Computed values

## GaN(0001), 3/4 OH- and 1/4 H₂O-terminated at the surface Ga atoms, reaction O-H* + AlMe3 → O-AlMe2* + CH4 (first ligand exchange), 1.05 nm² slab cell
r2SCAN+rVV10 results
remark: the polar slab has an unscreened field
length of the newly formed Al-O bond in the product: 1.87 angstrom

## hydroxylated α-Al₂O₃(0001) with 15.3 bridging OH/nm², reaction O-SiMe3* + [AlMe2(OiPr)]2 → O-Al2Me3(OiPr)2* + SiMe4 (inhibitor's displacement; following O-H* + SiMe3(NMe2) → O-SiMe3* + HNMe2; the grafted Si is bonded to one O of the surface), 1.37 nm² slab cell
r2SCAN+rVV10 results
length of the newly formed Al-O bond in the product: 1.76 angstrom